Simulation summary

* Zr₂PdPtCu₂In₂ (P4̄m2): r2SCAN intraband plasma frequency 3.48 eV, root-mean-square Fermi velocity 4.67 ×10⁵ m/s, ρ·λ 20.2 ×10⁻¹⁶ Ω m², lowest plasma frequency ωp 3.37 eV, maximum Drude plasma frequency 3.53 eV, resistivity scaling figure of merit ρλ for the best axis 19.3 ×10⁻¹⁶ Ω m²